First-principles data

| Formula | Symmetry | Case | Method | Remark | Result |
|---|---|---|---|---|---|
| Hg₂MgSTe₂ | Imm2 | -1% uniaxial deformation along [100] | PBEsol | - | lowest optical phonon at the zone centre (negative if imaginary) 12.46 cm⁻¹ |
| AgScSTe | P1 | - | PET-OMat-S (machine-learned potential) | - | shear modulus (Hill average) 8.09 GPa; Young's modulus (Hill average) 22.69 GPa; Poisson's ratio (Hill average) 0.403; longitudinal speed of sound in a polycrystal 3.330 km/s; transverse speed of sound in a polycrystal 1.342 km/s; elastic Debye temperature 147.5 K |
| silver niobium oxide | R3c | - | RPBE | doubtful: it includes the strain energy of another functional's geometry | energy relative to the Pm-3m structure -19.76 meV/atom |
| RuNi₃Si₈ | Cmmm | - | MACE-MPA-0 (machine-learned potential) | - | shear modulus (Hill average) 36.36 GPa; Young's modulus (Hill average) 101.4 GPa; Poisson's ratio (Hill average) 0.394; longitudinal speed of sound in a polycrystal 6.457 km/s; transverse speed of sound in a polycrystal 2.697 km/s; elastic Debye temperature 377.9 K |